According to r²SCAN+SOC, the (112̄0) surface of La₂Pt₂SbP (P3m1) (slab thickness = 8.8 Å) (remark: doubtful: it includes the strain energy of another functional's geometry) has an E_surf of 1.04 J/m^2.

According to r2SCAN meta-GGA, the (1 0 0) surface of MnPdP (P4/nmm) (slab thickness = 3.6 Å) has an E_surf of 1.09 J/m^2.

At the HSE06 hybrid DFT level, the (101̄1) surface of TiPt₂Al₄ (R3̄m) (slab thickness = 10.9 Å) (remark: doubtful: it includes the strain energy of another functional's geometry) shows an E_surf of 1.84 J/m^2.

At the r2SCAN meta-GGA level, the (1 0 0) surface of NbCo₅ (Cmmm) (slab thickness = 7.1 Å) shows an E_surf of 2.50 J/m^2.

At the EAM (force field) level, the (112̄0) surface of CoPd₂Ni₄ (R3m) (slab thickness = 6.4 Å) shows an E_surf of 1.83 J/m^2.

At the sX-LDA level, the (1 0 0) surface of In₂Al₃Sb₅ (Imm2) (slab thickness = 8.9 Å) (remark: doubtful: it includes the strain energy of another functional's geometry) shows an E_surf of 0.62 J/m^2.

According to HSE06 hybrid DFT, the (1 1 0) surface of Ag₂ZnF₅ (Cmcm) (slab thickness = 8.0 Å) (remark: doubtful: it includes the strain energy of another functional's geometry) has an E_surf of 0.19 J/m^2.

At the MS-PBEl level, the (110) surface of MgLaYAg (P4mm) (7.9 Å film) (remark: doubtful: it includes the strain energy of another functional's geometry) shows an E_surf of 0.91 J/m^2.

According to r2SCAN meta-GGA, the (101̄0) surface of Ti₂InN MAX phase (slab thickness = 5.3 Å) has an E_surf of 2.09 J/m^2.

According to HSE06 hybrid DFT, the (1 0 0) surface of Mg₂In₅Bi (Pbam) (slab thickness = 6.8 Å) (remark: doubtful: it includes the strain energy of another functional's geometry) has an E_surf of 0.32 J/m^2.

At the optB88-vdW level, the (1 0 0) surface of BaAu (Pnma) (slab thickness = 8.3 Å) (remark: doubtful: it includes the strain energy of another functional's geometry) shows an E_surf of 0.66 J/m^2.

According to r2SCAN meta-GGA, the (101̄0) surface of Zn₆S₅Se (P31m) (slab thickness = 5.7 Å) has an E_surf of 0.52 J/m^2.